Simulation summary

Task: estimate the DFT (r2SCAN) result for cubic MnCu2Zn (Fm-3m).
Answer: rigidity modulus 40.9 GPa, Young modulus 111 GPa, Poisson's ratio ν 0.35, crystallographic density Dx 8.05 g/cm3, bulk modulus (K) 124 GPa and universal anisotropy index A^U 11

Task: estimate the DFT (r2SCAN) result for tetragonal V2NiAu (P4/mmm).
Answer: orbital-resolved DOS at EF for V 3d (eV⁻¹ per V atom) 1.27, orbital-resolved DOS at EF for Ni 3d (eV⁻¹ per Ni atom) 0.80 and orbital-resolved DOS at EF for Au 5d (eV⁻¹ per Au atom) 0.19